Calculations on orthorhombic BaSrFe4O8 (barium strontium iron oxide) (space group Cmc2_1, No. 36) with r²SCAN+U shifted to the HSE06 gap yield a photon energy hν at the 1 per micron onset of direct absorption of 4.58 eV, a theoretical absorption edge offset above E_g of 0.05 eV, a photon energy hν at the 10 per micron onset of direct absorption of 4.69 eV, an α at 589 nm (direct transitions only) of 0.00 per μm and a theoretical maximum power conversion efficiency of a 0.5 μm thick solar cell from direct absorption of 0.0 %. Calculations on triclinic KZn(HSO4)(SO4)·2H2O (space group P1, No. 1) with r²SCAN shifted to the HSE06 gap yield a photon energy hν at the 1 per micron onset of direct absorption of 8.22 eV, a theoretical absorption edge offset above E_g of 1.24 eV, a photon energy hν at the 10 per micron onset of direct absorption of 8.95 eV, an α at 589 nm (direct transitions only) of 0.00 per μm and a theoretical maximum power conversion efficiency of a 0.5 μm thick solar cell from direct absorption of 0.0 %. Calculations on 15R-zinc sulfide with r²SCAN shifted to the HSE06 gap yield a photon energy hν at the 1 per micron onset of direct absorption of 3.43 eV, a theoretical absorption edge offset above E_g of 0.03 eV, a photon energy hν at the 10 per micron onset of direct absorption of 4.66 eV, an α at 589 nm (direct transitions only) of 0.00 per μm and a theoretical maximum power conversion efficiency of a 0.5 μm thick solar cell from direct absorption of 1.5 %. With r²SCAN+U shifted to the HSE06 gap, we obtain for K2Na4Co2O5 (space group P42/mnm) a photon energy hν at the 1 per micron onset of direct absorption of 3.51 eV, a theoretical absorption edge offset above E_g of 0.31 eV, a photon energy hν at the 10 per micron onset of direct absorption of 4.32 eV, an α at 589 nm (direct transitions only) of 0.00 per μm and a theoretical maximum power conversion efficiency of a 0.5 μm thick solar cell from direct absorption of 1.2 %. Calculations on hexagonal FrCoCl3 (francium cobalt chloride) (space group P6_3/mmc, No. 194) with r²SCAN+U+rVV10 shifted to the HSE06 gap yield a photon energy hν at the 1 per micron onset of direct absorption of 4.46 eV, a theoretical absorption edge offset above E_g of 0.11 eV, a photon energy hν at the 10 per micron onset of direct absorption of 5.24 eV, an α at 589 nm (direct transitions only) of 0.00 per μm and a theoretical maximum power conversion efficiency of a 0.5 μm thick solar cell from direct absorption of 0.0 %. With r²SCAN+U shifted to the HSE06 gap, we obtain for triclinic CuCoP2O7 (space group P1, No. 1) a photon energy hν at the 1 per micron onset of direct absorption of 3.17 eV, a theoretical absorption edge offset above E_g of 0.03 eV, a photon energy hν at the 10 per micron onset of direct absorption of 3.71 eV, an α at 589 nm (direct transitions only) of 0.00 per μm and a theoretical maximum power conversion efficiency of a 0.5 μm thick solar cell from direct absorption of 3.0 %. Calculations on monoclinic CaAgVO4 (calcium silver vanadium oxide) (space group P2_1/m, No. 11) with r²SCAN shifted to the HSE06 gap yield a photon energy hν at the 1 per micron onset of direct absorption of 4.46 eV, a theoretical absorption edge offset above E_g of 0.12 eV, a photon energy hν at the 10 per micron onset of direct absorption of 4.57 eV, an α at 589 nm (direct transitions only) of 0.00 per μm and a theoretical maximum power conversion efficiency of a 0.5 μm thick solar cell from direct absorption of 0.0 %. Calculations on orthorhombic sodium barium orthovanadate (NaBaVO4) (space group Cmcm, No. 63) with r²SCAN shifted to the HSE06 gap yield a photon energy hν at the 1 per micron onset of direct absorption of 5.30 eV, a theoretical absorption edge offset above E_g of 0.31 eV, a photon energy hν at the 10 per micron onset of direct absorption of 5.38 eV, an α at 589 nm (direct transitions only) of 0.00 per μm and a theoretical maximum power conversion efficiency of a 0.5 μm thick solar cell from direct absorption of 0.0 %. With r²SCAN shifted to the HSE06 gap, we obtain for triclinic NaPr(SeO4)2 (space group P-1, No. 2) (remark: 4f levels left out) a photon energy hν at the 1 per micron onset of direct absorption of 6.35 eV, a theoretical absorption edge offset above E_g of 0.57 eV, a photon energy hν at the 10 per micron onset of direct absorption of 6.94 eV, an α at 589 nm (direct transitions only) of 0.00 per μm and a theoretical maximum power conversion efficiency of a 0.5 μm thick solar cell from direct absorption of 0.0 %. Calculations on monoclinic Rb3Np(PO4)2 (space group C2/m, No. 12) with r²SCAN shifted to the HSE06 gap yield a photon energy hν at the 1 per micron onset of direct absorption of 3.40 eV, a theoretical absorption edge offset above E_g of 0.13 eV, a photon energy hν at the 10 per micron onset of direct absorption of 4.79 eV, an α at 589 nm (direct transitions only) of 0.00 per μm and a theoretical maximum power conversion efficiency of a 0.5 μm thick solar cell from direct absorption of 0.7 %. Calculations on tetragonal CaLaCoO4 (calcium lanthanum cobalt oxide) (space group I4mm, No. 107) with r²SCAN+U shifted to the HSE06 gap yield a photon energy hν at the 1 per micron onset of direct absorption of 3.17 eV, a theoretical absorption edge offset above E_g of 0.40 eV, a photon energy hν at the 10 per micron onset of direct absorption of 3.47 eV, an α at 589 nm (direct transitions only) of 0.00 per μm and a theoretical maximum power conversion efficiency of a 0.5 μm thick solar cell from direct absorption of 2.7 %. Calculations on monoclinic Na2Ca3NpO6 (sodium calcium neptunium oxide) (space group C2/m, No. 12) with r²SCAN shifted to the HSE06 gap yield a photon energy hν at the 1 per micron onset of direct absorption of 3.83 eV, a theoretical absorption edge offset above E_g of 0.10 eV, a photon energy hν at the 10 per micron onset of direct absorption of 6.21 eV, an α at 589 nm (direct transitions only) of 0.00 per μm and a theoretical maximum power conversion efficiency of a 0.5 μm thick solar cell from direct absorption of 0.2 %. Calculations on orthorhombic lead magnesium tungstate with r²SCAN shifted to the HSE06 gap yield a photon energy hν at the 1 per micron onset of direct absorption of 3.94 eV, a theoretical absorption edge offset above E_g of 0.48 eV, a photon energy hν at the 10 per micron onset of direct absorption of 4.34 eV, an α at 589 nm (direct transitions only) of 0.00 per μm and a theoretical maximum power conversion efficiency of a 0.5 μm thick solar cell from direct absorption of 0.2 %. With r²SCAN shifted to the HSE06 gap, we obtain for trigonal Rb3SmV2O8 (rubidium samarium vanadium oxide) (space group P-3m1, No. 164) (remark: 4f levels left out) a photon energy hν at the 1 per micron onset of direct absorption of 5.08 eV, a theoretical absorption edge offset above E_g of 0.11 eV, a photon energy hν at the 10 per micron onset of direct absorption of 5.37 eV, an α at 589 nm (direct transitions only) of 0.00 per μm and a theoretical maximum power conversion efficiency of a 0.5 μm thick solar cell from direct absorption of 0.0 %. With r²SCAN+rVV10 shifted to the HSE06 gap, we obtain for monoclinic KYCuBr5 (potassium yttrium copper bromide) (space group C2/c, No. 15) a photon energy hν at the 1 per micron onset of direct absorption of 3.72 eV, a theoretical absorption edge offset above E_g of 0.08 eV, a photon energy hν at the 10 per micron onset of direct absorption of 4.10 eV, an α at 589 nm (direct transitions only) of 0.00 per μm and a theoretical maximum power conversion efficiency of a 0.5 μm thick solar cell from direct absorption of 0.5 %. With r²SCAN shifted to the HSE06 gap, we obtain for orthorhombic CmP3O9 (space group C222_1, No. 20) a photon energy hν at the 1 per micron onset of direct absorption of 7.59 eV, a theoretical absorption edge offset above E_g of 0.36 eV, a photon energy hν at the 10 per micron onset of direct absorption of 9.16 eV, an α at 589 nm (direct transitions only) of 0.00 per μm and a theoretical maximum power conversion efficiency of a 0.5 μm thick solar cell from direct absorption of 0.0 %. Calculations on trigonal SrMg2FeH8 (strontium magnesium iron hydride) (space group P-3m1, No. 164) with r²SCAN shifted to the HSE06 gap yield a photon energy hν at the 1 per micron onset of direct absorption of 4.32 eV, a theoretical absorption edge offset above E_g of 0.46 eV, a photon energy hν at the 10 per micron onset of direct absorption of 5.80 eV, an α at 589 nm (direct transitions only) of 0.00 per μm and a theoretical maximum power conversion efficiency of a 0.5 μm thick solar cell from direct absorption of 0.0 %. With r²SCAN shifted to the HSE06 gap + SOC, we obtain for monoclinic C8H10Cl2O4Pb2 (space group P2_1/c, No. 14) a photon energy hν at the 1 per micron onset of direct absorption of 4.58 eV, a theoretical absorption edge offset above E_g of 0.22 eV, a photon energy hν at the 10 per micron onset of direct absorption of 4.76 eV, an α at 589 nm (direct transitions only) of 0.00 per μm and a theoretical maximum power conversion efficiency of a 0.5 μm thick solar cell from direct absorption of 0.0 %. With r²SCAN shifted to the HSE06 gap, we obtain for Rb2LiPbF6 (space group R-3m) a photon energy hν at the 1 per micron onset of direct absorption of 2.78 eV, a theoretical absorption edge offset above E_g of 0.10 eV, a photon energy hν at the 10 per micron onset of direct absorption of 6.24 eV, an α at 589 nm (direct transitions only) of 0.00 per μm and a theoretical maximum power conversion efficiency of a 0.5 μm thick solar cell from direct absorption of 3.7 %. With r²SCAN shifted to the HSE06 gap, we obtain for orthorhombic K2TlTaO4 (potassium thallium tantalum oxide) (space group Fmm2, No. 42) a photon energy hν at the 1 per micron onset of direct absorption of 4.43 eV, a theoretical absorption edge offset above E_g of 0.40 eV, a photon energy hν at the 10 per micron onset of direct absorption of 4.46 eV, an α at 589 nm (direct transitions only) of 0.00 per μm and a theoretical maximum power conversion efficiency of a 0.5 μm thick solar cell from direct absorption of 0.0 %. Calculations on CsPbPO4 (space group Pnma) with r²SCAN shifted to the HSE06 gap + SOC yield a photon energy hν at the 1 per micron onset of direct absorption of 4.78 eV, a theoretical absorption edge offset above E_g of 0.10 eV, a photon energy hν at the 10 per micron onset of direct absorption of 4.95 eV, an α at 589 nm (direct transitions only) of 0.00 per μm and a theoretical maximum power conversion efficiency of a 0.5 μm thick solar cell from direct absorption of 0.0 %. With r²SCAN shifted to the HSE06 gap, we obtain for hexagonal Cs2TiGe3O9 (space group P6_3/m, No. 176) a photon energy hν at the 1 per micron onset of direct absorption of 5.17 eV, a theoretical absorption edge offset above E_g of 0.24 eV, a photon energy hν at the 10 per micron onset of direct absorption of 5.41 eV, an α at 589 nm (direct transitions only) of 0.00 per μm and a theoretical maximum power conversion efficiency of a 0.5 μm thick solar cell from direct absorption of 0.0 %. Calculations on green phase Gd211 with r²SCAN shifted to the HSE06 gap yield a photon energy hν at the 1 per micron onset of direct absorption of 3.74 eV, a theoretical absorption edge offset above E_g of 0.11 eV, a photon energy hν at the 10 per micron onset of direct absorption of 3.74 eV, an α at 589 nm (direct transitions only) of 0.00 per μm and a theoretical maximum power conversion efficiency of a 0.5 μm thick solar cell from direct absorption of 0.4 %. With r²SCAN+rVV10 shifted to the HSE06 gap, we obtain for orthorhombic Na(H2)(SH) (space group Pmc2_1, No. 26) a photon energy hν at the 1 per micron onset of direct absorption of 4.53 eV, a theoretical absorption edge offset above E_g of 0.10 eV, a photon energy hν at the 10 per micron onset of direct absorption of 5.13 eV, an α at 589 nm (direct transitions only) of 0.00 per μm and a theoretical maximum power conversion efficiency of a 0.5 μm thick solar cell from direct absorption of 0.0 %. With r²SCAN shifted to the HSE06 gap, we obtain for orthorhombic RbPbScF6 (rubidium lead scandium fluoride) (space group Imma, No. 74) a photon energy hν at the 1 per micron onset of direct absorption of 5.84 eV, a theoretical absorption edge offset above E_g of 0.34 eV, a photon energy hν at the 10 per micron onset of direct absorption of 6.42 eV, an α at 589 nm (direct transitions only) of 0.00 per μm and a theoretical maximum power conversion efficiency of a 0.5 μm thick solar cell from direct absorption of 0.0 %. With r²SCAN shifted to the HSE06 gap, we obtain for RaYbF5 (space group C2/c) a photon energy hν at the 1 per micron onset of direct absorption of 6.49 eV, a theoretical absorption edge offset above E_g of 0.03 eV, a photon energy hν at the 10 per micron onset of direct absorption of 8.07 eV, an α at 589 nm (direct transitions only) of 0.00 per μm and a theoretical maximum power conversion efficiency of a 0.5 μm thick solar cell from direct absorption of 0.0 %. With r²SCAN shifted to the HSE06 gap, we obtain for trigonal K4Hf5O12 (potassium hafnium oxide) (space group P-3m1, No. 164) a photon energy hν at the 1 per micron onset of direct absorption of 5.59 eV, a theoretical absorption edge offset above E_g of 0.86 eV, a photon energy hν at the 10 per micron onset of direct absorption of 6.10 eV, an α at 589 nm (direct transitions only) of 0.00 per μm and a theoretical maximum power conversion efficiency of a 0.5 μm thick solar cell from direct absorption of 0.0 %. With r²SCAN+rVV10 shifted to the HSE06 gap, we obtain for RbNa2In3Br6 (space group C2/m) a photon energy hν at the 1 per micron onset of direct absorption of 3.30 eV, a theoretical absorption edge offset above E_g of 0.13 eV, a photon energy hν at the 10 per micron onset of direct absorption of 3.94 eV, an α at 589 nm (direct transitions only) of 0.00 per μm and a theoretical maximum power conversion efficiency of a 0.5 μm thick solar cell from direct absorption of 2.3 %. Calculations on orthorhombic CaGd2O4 (calcium gadolinium oxide) (space group Cmcm, No. 63) with r²SCAN shifted to the HSE06 gap yield a photon energy hν at the 1 per micron onset of direct absorption of 4.89 eV, a theoretical absorption edge offset above E_g of 0.41 eV, a photon energy hν at the 10 per micron onset of direct absorption of 5.32 eV, an α at 589 nm (direct transitions only) of 0.00 per μm and a theoretical maximum power conversion efficiency of a 0.5 μm thick solar cell from direct absorption of 0.0 %. Calculations on orthorhombic BaAl2Se2S2 (space group Cccm, No. 66) with r²SCAN+rVV10 shifted to the HSE06 gap yield a photon energy hν at the 1 per micron onset of direct absorption of 4.67 eV, a theoretical absorption edge offset above E_g of 0.34 eV, a photon energy hν at the 10 per micron onset of direct absorption of 5.29 eV, an α at 589 nm (direct transitions only) of 0.00 per μm and a theoretical maximum power conversion efficiency of a 0.5 μm thick solar cell from direct absorption of 0.0 %. Calculations on triclinic C9H12Cl2CuN4 (space group P-1, No. 2) with r²SCAN+rVV10 shifted to the HSE06 gap yield a photon energy hν at the 1 per micron onset of direct absorption of 3.30 eV, a theoretical absorption edge offset above E_g of 0.14 eV, a photon energy hν at the 10 per micron onset of direct absorption of 5.14 eV, an α at 589 nm (direct transitions only) of 0.00 per μm and a theoretical maximum power conversion efficiency of a 0.5 μm thick solar cell from direct absorption of 1.9 %. Calculations on monoclinic K3Sc2MoO6 (potassium scandium molybdenum oxide) (space group C2/m, No. 12) with r²SCAN+U shifted to the HSE06 gap yield a photon energy hν at the 1 per micron onset of direct absorption of 3.23 eV, a theoretical absorption edge offset above E_g of 0.30 eV, a photon energy hν at the 10 per micron onset of direct absorption of 3.99 eV, an α at 589 nm (direct transitions only) of 0.00 per μm and a theoretical maximum power conversion efficiency of a 0.5 μm thick solar cell from direct absorption of 2.0 %.